Calculated properties

Compound & Case & Method & Remark & Ground-state q_Bader(Ir) [e] & Bader charge of Ir with the core hole (hole charge included) [e] & Range (max − min) of Ir 4f7/2 shifts over like atoms in the initial-state approximation [eV] \\
\hline
0.25 ML O(fcc)/Ir(111)-(2×2) & surface Ir atom (bonded to 9 Ir, and to F of the adsorbate; 1.2 Å below the adsorbate-free surface's top heavy atom; one of 2 alike) beside intact adsorbed MoF6, adsorbed at an areal density of 0.98/nm² & r2SCAN on r2SCAN+rVV10 geometries & partly dissociated, with a bond stretched by over 18%; a bond of the surface opens & 0.26 & 0.08 & 0.23 \\